* GaN, Fe interstitial, charge +1, spin 3/2, about C3v symmetry, nucleus: Ga with 4 N at 1.92 to 2.01 Å and 1 Fe at 2.53 Å, 2.53 Å from the atom with the most spin, mean of 3 alike: PBEsol on HSE06 geometries (remark: the isotropic part lacks core polarization) gallium-69 contact hyperfine constant -3.20 MHz, axial hyperfine coupling constant b of ⁶⁹Ga (with A∥ = a + 2b) -0.67 MHz
* monoclinic Ga2O3, substitutional Mn impurity at the Ga site, charge +1, spin 3/2, on the Ga site with 6 O at a mean 2.00 Å, about Cs symmetry, nucleus: Ga with 4 O at 1.82 to 1.87 Å, 3.35 Å from the atom with the most spin, mean of 2 alike: HSE06 (remark: the isotropic part lacks core polarization) gallium-69 contact hyperfine constant 9.07 MHz, axial hyperfine coupling constant b of ⁶⁹Ga (with A∥ = a + 2b) 0.88 MHz
* GaAs, arsenic–gallium divacancy, charge +1, spin 1/2, about Cs symmetry, nucleus: Ga with 4 As at 2.41 to 2.51 Å, 4.6 Å from the atom with the most spin, mean of 2 alike: DD-PBE0 on HSE06 geometries (remark: sensitive to the k-mesh; rough, as it's sensitive to the k-mesh; the isotropic part lacks core polarization) gallium-69 contact hyperfine constant -13.9 MHz, axial hyperfine coupling constant b of ⁶⁹Ga (with A∥ = a + 2b) -0.38 MHz
* InGaZnO4 (P2/m), Zn-on-Ga antisite, Ga and Zn ordered in rows, charge +1, spin 1, about Cs symmetry, nucleus: Ga with 5 O at 1.85 to 2.15 Å, 1.93 Å from the atom with the most spin, mean of 2 alike: HSE06 (remark: the isotropic part lacks core polarization) gallium-69 contact hyperfine constant -33.5 MHz, axial hyperfine coupling constant b of ⁶⁹Ga (with A∥ = a + 2b) 0.48 MHz